Calculated properties

compound  space group  system  functional  remark  result
Fe2 Mn1  C2/m, #12  uniaxial strain ε = +3% along [010]  HSE03  -  D(E) averaged from about 0.4 eV below to about 0.4 eV above EF 0.459 states/eV per atom; largest local spin magnetic moment μ_spin 3.418 μ_B
Al1 N3 Ti4  P63/mmc, #194  -2.4% equibiaxial strain in (0001)  PBEsol  -  strain energy 19.69 meV atom⁻¹; mean in-plane normal stress in the tension-positive convention -12.54 GPa
Cu1 Pt5  P-62m, #189  -  PBEsol  -  heat of formation 0.01 eV per atom
Co2 Fe1 Rh1  C2/m, #12  -  PET-OMat-S (machine-learned potential)  -  volume per atom 11.5 Å^3/atom
Ag3 Cu2 La6 Zn1  I4mm, #107  -  r²SCAN  -  D(E) averaged from about 0.4 eV below to about 0.4 eV above EF 0.958 states/eV per atom
ordered Ta0.5Nb0.5S2  P-3m1, #164  -2% equibiaxial strain in (0001)  HSE06+D3(BJ)  -  D(E) averaged from about 0.4 eV below to about 0.4 eV above EF 0.534 states/eV per atom; strain energy 13.62 meV atom⁻¹; mean in-plane normal stress in the tension-positive convention -6.260 GPa
Bi1 K2 S4 Y1  P2/m, #10  -  r²SCAN  doubtful  hole effective mass (harmonic mean over directions) 0.951 m₀
Ca2 H1 P1  P4/nmm, #129  -  r²SCAN  -  volume per atom 19.0 Å^3/atom
Ag1 Ga1 O8 Se2  C2/m, #12  uniaxial strain ε = +3.6% along [001]  HSE06+BSE  -  Eb^exc of the direct-exciton ground state 0.820 eV; refractive index at 589 nm including excitonic effects 1.832
Bi2 Cs1 Mg4 Sb1  P4/mmm, #123  -  r²SCAN  -  heat of formation -0.55 eV per atom
EuLiTeF  P4/nmm  -  PBEsol  doubtful  hole effective mass (harmonic mean over directions) 7.185 m₀
ordered W0.25Mo0.75S1.5Se0.5  Imm2, #44  sheared by +5.4% between the [001] and [100] axes  r2SCAN+D3(BJ)  -  hole effective mass (harmonic mean over directions) 0.757 m₀; strain energy 14.35 meV atom⁻¹; shear stress 4.568 GPa
Al1 Ga2  I4/mmm, #139  using the InGa2 cell parameters  WC  -  D(E) averaged from about 0.2 eV below to about 0.2 eV above EF 0.423 states/eV per atom
Ge1 In1 P1  P63mc, #186  -  PBEsol  -  heat of formation 0.03 eV per atom
Rh3 Sn4  R-3m, #166  -  PBEsol  -  volume per atom 18.6 Å^3/atom
O6 Sr2 Ta1 Zr1  Fm-3m, #225  -  PBEsol  -  Voigt-Reuss-Hill Poisson ratio ν_VRH 0.301; polycrystalline longitudinal elastic wave velocity vl 6.587 km s⁻¹; shear sound speed (polycrystalline) 3.514 km s⁻¹; Debye temperature from elastic constants 490.7 K